DFT results

Formula & Space group & Case & Theory & Remark & Result \\
\hline
Ca1 Mg4 Sn3 & P4/mmm, #123 & point defect Cd_Mg, 12.5% Cd & MS-PBEl & - & average DOS within approximately ±0.4 eV of the Fermi level 0.253 states/eV per atom \\
Al5 Ni2 Pt2 Ru1 & P4mm, #99 & neutral point defect v_Pt (next to 8 Al, 1 Ni, 4 Pt and 1 Ru), 40-atom cell & GGA-PBEsol & - & average DOS within approximately ±0.4 eV of the Fermi level 0.420 states/eV per atom \\
As1 Se5 Zr4 & C2/m, #12 & - & LDA & - & average DOS within approximately ±0.4 eV of the Fermi level 0.402 states/eV per atom \\
S5 Se3 V1 W3 & P3m1, #156 & - & r²SCAN+D3(BJ) & - & average DOS within approximately ±0.4 eV of the Fermi level 0.110 states/eV per atom; spin polarization P close to the Fermi level -38.92 %; largest local spin magnetic moment μ_spin 0.963 μB \\
GaAl3N3As & Pm & - & WC & - & average DOS within approximately ±0.4 eV of the Fermi level 0.059 states/eV per atom \\
Co8 Fe1 Ni3 & P3̄1m, #162 & neutral point defect Ni_Co (next to 8 Co, 1 Fe and 3 Ni), 36-atom cell & r²SCAN & - & average DOS within approximately ±0.4 eV of the Fermi level 0.811 states/eV per atom; spin polarization P close to the Fermi level -64.07 %; net spin magnetisation per cell 56.97 μB; largest local spin magnetic moment μ_spin 2.857 μB \\
Se4 Sn1 Y5 & I4/m, #87 & point defect I_Se, 1 in 12 & GGA-PBEsol & - & average DOS within approximately ±0.4 eV of the Fermi level 0.427 states/eV per atom \\
Al1 Co2 Si2 & P3̄m1, #164 & point defect Li_Al, 1 in 6 & r²SCAN+rVV10 & - & average DOS within approximately ±0.4 eV of the Fermi level 0.400 states/eV per atom \\
Al3 Ru2 & I4/mmm, #139 & point defect Au_Al (next to 6 Al and 8 Ru), 1 in 15 & r²SCAN & - & average DOS within approximately ±0.4 eV of the Fermi level 0.265 states/eV per atom \\
Ca1 Pd2 Sn1 & P6₃/mmc, #194 & neutral point defect v_Pd, 32-atom cell & r²SCAN+rVV10 & - & average DOS within approximately ±0.4 eV of the Fermi level 0.485 states/eV per atom \\
Ag1 In1 Zr2 & I4/mmm, #139 & neutral point defect Zr_In, 32-atom cell & r²SCAN & - & average DOS within approximately ±0.4 eV of the Fermi level 0.973 states/eV per atom \\
Ag4 Al1 Au5 & P4/mmm, #123 & - & GGA-PBEsol & - & average DOS within approximately ±0.4 eV of the Fermi level 0.272 states/eV per atom \\
Au1 Ba2 Ga3 Ge4 & P4̄m2, #115 & - & GGA-PBEsol & - & average DOS within approximately ±0.4 eV of the Fermi level 0.329 states/eV per atom \\
Al1 Ga2 & P4/mmm, #123 & point defect Ge_Ga, 1 in 36 & r²SCAN+rVV10 & - & average DOS within approximately ±0.4 eV of the Fermi level 0.353 states/eV per atom \\
IrAl5 & I4/mcm & neutral Kr interstitial, 24-atom cell & HSEsol & - & average DOS within approximately ±0.4 eV of the Fermi level 0.202 states/eV per atom \\
Pt2 Se8 Sn1 Ti1 & P3m1, #156 & point defect Al_Sn, 1 in 4 & HSE06+D3(BJ) & - & average DOS within approximately ±0.4 eV of the Fermi level 0.133 states/eV per atom \\
Al1 Ni1 Th1 & P31m, #157 & - & r²SCAN+rVV10+SOC & - & average DOS within approximately ±0.4 eV of the Fermi level 0.538 states/eV per atom \\
BaIrIn4 & Pmma & - & vdW-DF3-opt1 & - & average DOS within approximately ±0.4 eV of the Fermi level 0.369 states/eV per atom \\
C5 Ta2 W1 Zr2 & C2/m, #12 & point defect Ti_Zr, 1 in 6 & rev-vdW-DF2 & - & average DOS within approximately ±0.4 eV of the Fermi level 0.290 states/eV per atom \\
B2 La1 N1 Rh2 & I4/mmm, #139 & neutral point defect v_Rh, 30-atom cell & GGA-PBEsol & - & average DOS within approximately ±0.4 eV of the Fermi level 0.255 states/eV per atom \\
B6 Nb1 Sc2 & P6/mmm, #191 & neutral point defect v_Sc, 27-atom cell & GGA-PBEsol & - & average DOS within approximately ±0.4 eV of the Fermi level 0.204 states/eV per atom \\
Sc3ZnO & P63/m & N substituting for O, 1 in 6 & LDA & - & average DOS within approximately ±0.4 eV of the Fermi level 0.844 states/eV per atom \\
CaMgAl4 & F-43m & Cd substituting for Al, 3.12% Cd & r²SCAN+rVV10 & - & average DOS within approximately ±0.4 eV of the Fermi level 0.464 states/eV per atom \\
WTi2SiC4 & P3m1 & Mo substituting for W, 1 in 4 & GGA-PBEsol & - & average DOS within approximately ±0.4 eV of the Fermi level 0.347 states/eV per atom \\
Au2 Ca6 Cu10 Ga9 Mg3 & C222, #21 & close pair & r²SCAN & - & average DOS within approximately ±0.4 eV of the Fermi level 0.439 states/eV per atom; energy change ΔE on forming the pair from isolated defects 0.006 eV \\
Nb3Ir & Pm-3n & - & vdW-DF2 & - & average DOS within approximately ±0.4 eV of the Fermi level 0.826 states/eV per atom \\
Co1 Nb3 & Pm3̄n, #223 & neutral point defect v_Co, 32-atom cell & r²SCAN & - & average DOS within approximately ±0.4 eV of the Fermi level 1.001 states/eV per atom \\
Cu1 Ni1 Pd4 Sn2 & Pmmm, #47 & neutral point defect Pd_Sn, 32-atom cell & r²SCAN & doubtful: the average over energy may be far from the value at the Fermi level itself, and can even change the other way & average DOS within approximately ±0.4 eV of the Fermi level 0.449 states/eV per atom \\
La2Ni4GaSi3 & P-4m2 & neutral Ga-on-Ni antisite (site 2 of 3), 30-atom cell & GGA-PBEsol & - & average DOS within approximately ±0.4 eV of the Fermi level 0.622 states/eV per atom \\
In3 La10 Sb3 & P6̄2m, #189 & neutral point defect Inᵢ, 32-atom cell & MS1 & - & average DOS within approximately ±0.4 eV of the Fermi level 0.971 states/eV per atom \\
Si2 Sr1 & R3̄m, #166 & - & rev-vdW-DF2 & - & average DOS within approximately ±0.4 eV of the Fermi level 0.159 states/eV per atom \\
Ba2 Ga1 Pt3 & Pmm2, #25 & neutral point defect v_Pt (next to 3 Pt), 24-atom cell & r²SCAN+SOC & - & average DOS within approximately ±0.4 eV of the Fermi level 0.443 states/eV per atom \\